Simulation summary

NiPtSe4 (#1) was studied in hybrid DFT (HSE06), where its DOS near EF (about ±0.4 eV) equals 0.277 states/eV per atom.

A neutral Se vacancy (site 3 of 3) in Zn4SSe3 (Cm) (32-atom cell, from the pure elements) was studied in DFT (r2SCAN), where its formation energy E_f equals 3.88 eV.